Computed values

We ran HSE06 on interstitial H near the interface of amorphous Al2O3 on ZnO(11-20) (distance 5.5 Å into ZnO from interface 1, bonding: 1 O at q = +1, 3 Zn at q = -1) (remark: one site in one model; shallow levels aren't counted) and found that its stable charge across the gap of ZnO is 1 e.